Calculated properties

PBEsol run on Ni2Sn3 [P-3m1] finished: C33 = 96.95 GPa, C44 = 19.79 GPa, highest Gamma-point phonon wavenumber of the calculated cell = 176.6 cm⁻¹, Poisson's ratio from the Hill-averaged bulk and shear moduli = 0.391, polycrystalline longitudinal sound velocity = 3.840 km s⁻¹, isotropic aggregate V_S = 1.625 km s⁻¹
PBEsol run on BaCo3Pb2 [P6/mmm] finished: C33 = 170.6 GPa, C44 = 52.58 GPa, highest Gamma-point phonon wavenumber of the calculated cell = 235.1 cm⁻¹, Poisson's ratio from the Hill-averaged bulk and shear moduli = 0.273, polycrystalline longitudinal sound velocity = 3.877 km s⁻¹, isotropic aggregate V_S = 2.167 km s⁻¹
PBEsol run on Hf3Ir2Ru4Zr3 [P4/mmm], (1+1) SL finished: C33 = 332.3 GPa, C44 = 71.55 GPa, Poisson's ratio from the Hill-averaged bulk and shear moduli = 0.340, polycrystalline longitudinal sound velocity = 4.841 km s⁻¹, isotropic aggregate V_S = 2.384 km s⁻¹, Debye temperature from elastic wave velocities = 310.6 K
r²SCAN run on BaCoGa2Mg [P4/mmm] finished: C33 = 145.1 GPa, C44 = 29.84 GPa, Poisson's ratio from the Hill-averaged bulk and shear moduli = 0.215, polycrystalline longitudinal sound velocity = 4.675 km s⁻¹, isotropic aggregate V_S = 2.818 km s⁻¹, Debye temperature from elastic wave velocities = 333.3 K